Calculated properties

W2Mo2Se7Te (Pm), sheet, 1 layer; PBE+D3(BJ) (remark: doubtful); valence band maximum below the vacuum level 5.21 eV
ZnCdSe2 (R3m), (11-20)-oriented surface, 8.3-Å-thick slab; HSE06@PBE; valence band maximum below the vacuum level 6.32 eV
In3As2Sb (I-4m2), (100)-oriented surface, 8.8-Å-thick slab; GGA-PBEsol; valence band maximum below the vacuum level 4.69 eV
LiNbO3-type lithium tantalate, (11-20)-oriented surface, 5.1-Å-thick slab; r²SCAN+D3(BJ); valence band maximum below the vacuum level 6.60 eV
PbSnSe2 (P4/nmm), (100)-oriented surface, 6.5-Å-thick slab; GGA-PBEsol; valence band maximum below the vacuum level 4.46 eV
In6Te3SeS2, isolated sheet; r²SCAN (remark: doubtful); valence band maximum below the vacuum level 5.86 eV
ScCdInO4 (R3m), (11-20)-oriented surface, 5.2-Å-thick slab; GGA-PBE; valence band maximum below the vacuum level 5.37 eV
CaWO4 (I41/a), (001) surface, 11.5 Å film; GGA-PBE; valence band maximum below the vacuum level 7.61 eV
InGaAsBi (R3m), (11-20)-oriented surface, 11.0-Å-thick slab; GGA-PBE; valence band maximum below the vacuum level 4.26 eV
beta-silicon nitride, (0001)-oriented surface, 5.9-Å-thick slab; WC; valence band maximum below the vacuum level 6.17 eV
GaAl2P3 (I-4m2), (100)-oriented surface, 3.9-Å-thick slab; GGA-PBEsol; valence band maximum below the vacuum level 5.88 eV
As2S3, sheet; vdW-DF-cx; valence band maximum below the vacuum level 5.54 eV